First-principles data

Crystal  Symmetry  Theory  Result
LiGeVO5  P21/m, #11  r²SCAN shifted to the HSE06 gap  refractive index at 589 nm (at 13° from a) 1.93; refractive index at 589 nm (along b) 2.01; refractive index at 589 nm (at 18° from c) 2.06
Ag3SiP7  P21/m, #11  r²SCAN shifted to the HSE06 gap  refractive index at 589 nm (perpendicular to the ab plane) 4.18; refractive index at 589 nm (along a) 5.02; refractive index at 589 nm (along b) 5.00
DyUSe4  C2/m, #12  r²SCAN+rVV10 shifted to the HSE06 gap  refractive index at 589 nm (at 4° from a) 2.96; refractive index at 589 nm (along b) 3.48; refractive index at 589 nm (nearly perpendicular to the ab plane) 3.72
C11H14ClNO  P-1  r²SCAN+rVV10 shifted to the HSE06 gap  refractive index at 589 nm (at 19° from b) 1.56; refractive index at 589 nm (at 25° from a) 1.81; refractive index at 589 nm (at 18° from c) 1.92
NdTaO4  P2/c  r²SCAN shifted to the HSE06 gap  refractive index at 589 nm (at 15° from c) 2.01; refractive index at 589 nm (along b) 2.05; refractive index at 589 nm (at 22° from a) 2.15
RbBa2LaTe4  P2/m  r²SCAN+rVV10 shifted to the HSE06 gap  refractive index at 589 nm (at 44° from c) 2.67; refractive index at 589 nm (along b) 2.72; refractive index at 589 nm (at 26° from a) 2.89
beta-mercury(II) chromate  -  r²SCAN shifted to the HSE06 gap  refractive index at 589 nm (along a) 2.39; refractive index at 589 nm (along b) 2.34; refractive index at 589 nm (along c) 2.34
Ca11Si9As16  P1  r²SCAN shifted to the HSE06 gap  refractive index at 589 nm (at 27° from b) 3.68; refractive index at 589 nm (at 28° from c) 3.75; refractive index at 589 nm (at 33° from a) 4.07
Li3TmSc2Se6  C2/m, #12  r²SCAN shifted to the HSE06 gap  refractive index at 589 nm (perpendicular to the ab plane) 2.62; refractive index at 589 nm (along b) 2.86; refractive index at 589 nm (along a) 2.86
Rb2PuSe3  C2/m, #12  r²SCAN+rVV10 shifted to the HSE06 gap  refractive index at 589 nm (at 8° from a) 1.96; refractive index at 589 nm (nearly perpendicular to the ab plane) 2.36; refractive index at 589 nm (along b) 2.58
La2Th2S7  Imm2, #44  r²SCAN shifted to the HSE06 gap  refractive index at 589 nm (along a) 2.97; refractive index at 589 nm (along b) 2.93; refractive index at 589 nm (along c) 2.95
LiTlOsCl6  P-31c  r²SCAN+rVV10 shifted to the HSE06 gap  refractive index at 589 nm (across c) 1.99; refractive index at 589 nm (along c) 2.48